Computed values

Crystal & Functional & Remark & Result \\
\hline
one Nb atom on free-standing monolayer 1T-HfSe2 with two Se vacancies, one in each face and as close as they can be & rev-vdW-DF2 on r2SCAN+rVV10 geometries & the same calculation in r2SCAN+rVV10 missed its lab check; the empty opening is metastable & binding energy (at its deepest site, against the free atom, positive if bound) 5.43 eV; energy relative to the free atom (at the transition state for passing through) -4.18 eV; energy relative to an adatom on the pristine sheet (at its deepest site) -0.49 eV; energy relative to an adatom on the pristine sheet (at the transition state for passing through) 0.76 eV \\
one Hf atom on a free-standing trigonal-prismatic (1H) WSe$_2$ monolayer with two adjacent Se top-bottom pairs missing & r2SCAN+rVV10 & this method missed its lab check; at its deepest site the atom has taken the place of one W, which it pushed off & binding energy (at its deepest site, against the free atom, positive if bound) 6.58 eV; energy relative to bulk Hf (at its deepest site) 0.10 eV; energy relative to an adatom on the pristine sheet (at its deepest site) -4.81 eV \\